DFT results

1. Nb2S9 [P-1]: r2SCAN+rVV10 magnetization M 0.0 μ_B/atom
2. RhLiGeO4 [Imma]: HSE06 magnetization M 0.0 μ_B/atom
3. AlCa3As3 [Pnma]: r2SCAN+rVV10 magnetization M 0.0 μ_B/atom
4. RuCoCaO5 [P-1]: r2SCAN magnetization M 0.1 μ_B/atom
5. Ni2La2Te [P-6m2]: r2SCAN+rVV10 magnetization M 0.0 μ_B/atom
6. YCu3Cr4O12 [Im-3]: r2SCAN+U magnetization M 0.0 μ_B/atom
7. TaInO3 [C2/m]: r2SCAN+rVV10 magnetization M 0.0 μ_B/atom
8. La3SbO [Pm-3m]: r2SCAN+rVV10 magnetization M 0.0 μ_B/atom
9. V3Zn [Cmmm]: r2SCAN magnetization M 0.0 μ_B/atom
10. KO3 [I4/mcm]: r2SCAN magnetization M 0.0 μ_B/atom
11. SrCoRuO5 [P21/c]: r2SCAN+U magnetization M 0.0 μ_B/atom
12. L12 Ni3Fe: r2SCAN magnetization M 1.3 μ_B/atom; vs measured: saturation moment per atom 1.2 μB (Cu3Au type, ordered, approximate)
13. Al3RuSc4 [P4/mmm]: r2SCAN magnetization M 0.0 μ_B/atom
14. Ni7ScCa2P3 [I-4m2]: r2SCAN magnetization M 0.0 μ_B/atom
15. Zn17Tm2 [R-3m]: r2SCAN (remark: 4f moments left out) magnetization M 0.0 μ_B/atom
16. ZnCdMg2Se4 [I-42m]: r2SCANh magnetization M 0.0 μ_B/atom